[r2SCAN+rVV10 shifted to the HSE06 gap] monoclinic CaGe2Br6 in C2/m: principal refractive index at 589 nm (30° from a) = 2.27, 589 nm refractive index for polarization 42° off the c-axis = 2.36, refractive index n along [010] at λ = 589 nm = 2.38